Computed values

## Bi2OS2 (C2/m), sheet, 2 layers
LDA results
conduction band minimum below the vacuum level: 3.84 eV

## rhombohedral Tl3AsSe3 (thallium arsenic selenide) (R3m), (11-20) surface plane, 14.7 Å slab
PBEsol results
E_surf: 0.26 J m-2

## YRhPt (Imma), neutral Pt vacancy, 36-atom cell
HSE06 results
near-Fermi-level density of states (DOS, window half-width ≈ 0.4 eV): 0.588 states/eV per atom

## K2TcCl6 (potassium hexachlorotechnetate), (111) slab, about 11 Å thick, with cesium in place of the outermost potassium
PBEsol results
calculated band-gap energy: 0.00 eV

## rhombohedral CNZr3 (R3m), Hf-for-Zr substitution (next to 3 N), 1/21 substitution
r2SCAN+D3(BJ) results
near-Fermi-level density of states (DOS, window half-width ≈ 0.4 eV): 0.501 states/eV per atom

## Hf2TiO6 (P42/mnm)
HSE06 results
average volume per atom: 11.8 Å3/atom

## trigonal MgTe6Zn5 (P3m1), Au-for-Zn substitution (site 2 of 5), 1/15 substitution
revTPSS results
remark: doubtful
calculated largest spacing between adjacent energy levels near the Fermi level: 1.110 eV

## monoclinic NbS6SnTi (Cm)
vdW-DF-cx results
near-Fermi-level density of states (DOS, window half-width ≈ 0.4 eV): 0.358 states/eV per atom

## tetragonal Co4Ga3Zn (P4/mmm)
PET-OMat-S (machine-learned potential) results
lowest optical phonon frequency at Γ (imaginary shown as negative): 96.37 cm⁻¹

## tetragonal Al3Fe2 (I4/mmm)
PBEsol results
remark: without LO-TO splitting
top zone-centre optical mode: 402 cm⁻¹

## tetragonal Hg3Se4Sn (I-42m), Li-for-Hg substitution (site 2 of 2), 1/12 substitution
HSE06 results
calculated largest spacing between adjacent energy levels near the Fermi level: 0.552 eV
calculated HOMO-LUMO energy gap ΔEHL: 0.000 eV

## cubic CoGaNiSc (F-43m), neutral Sc on the Ga site, 32-atom host supercell
PBEsol results
near-Fermi-level density of states (DOS, window half-width ≈ 0.4 eV): 0.693 states/eV per atom
net μ_spin per cell: 0.000 μB
largest atomic spin magnetic moment: 0.000 μB

## alpha-arsenic(III) telluride, W-for-As substitution (6-fold site), 1/12 substitution
rVV10 results
net μ_spin per cell: 2.999 μB
largest atomic spin magnetic moment: 1.645 μB

## rhombohedral InGaZnO4 (IGZO) (R3m), Re-for-Zn substitution, 1/4 substitution
PBEsol results
substitution energy E_sub: 4.83 eV

## hexagonal Hg2U (P6/mmm)
MS-B86bl results
total magnetic moment per atom: 1.10 μB/atom

## tetragonal IrSbZr (P-42m)
PET-OMat-S (machine-learned potential) results
heat of formation: -0.70 eV atom⁻¹